[harmonic transition-state theory on rev-vdW-DF2] the reaction CH3NCH2* + O* → CH3NCH* + OH* on Mo(110) (remark: this method missed its lab check on barriers; a lower path, on which other bonds change too, may exist): log10 of the forward rate constant in s⁻¹ (200 °C, per site at unit coverages) = -2.3, log10 of the forward rate constant in s⁻¹ (300 °C, per site at unit coverages) = 0.4, log10 of the forward rate constant in s⁻¹ (400 °C, per site at unit coverages) = 2.3, log10 of the backward rate constant in s⁻¹ (300 °C, per site at unit coverages) = 4.3
[harmonic transition-state theory on r²SCAN+rVV10//rev-vdW-DF2] CH3C(CH)CHC(C)CH2* + O* → CH3C(C)CHC(C)CH2* + OH* step on the (10-15) surface of Ru (remark: the same calculation in rev-vdW-DF2 missed its lab check on barriers; a much lower path may exist): log10 of the forward rate constant in s⁻¹ (200 °C, per site at unit coverages) = -6.9, log10 of the forward rate constant in s⁻¹ (300 °C, per site at unit coverages) = -3.4, log10 of the forward rate constant in s⁻¹ (400 °C, per site at unit coverages) = -1.0, log10 of the backward rate constant in s⁻¹ (300 °C, per site at unit coverages) = -9.8
[harmonic transition-state theory on rev-vdW-DF2] SiHF* → SiH* + F* on Rh(211) (remark: this method missed its lab check on barriers): log10 of the forward rate constant in s⁻¹ (200 °C) = 0.7, log10 of the forward rate constant in s⁻¹ (300 °C) = 2.8, log10 of the forward rate constant in s⁻¹ (400 °C) = 4.3, log10 of the backward rate constant in s⁻¹ (300 °C, per site at unit coverages) = 4.4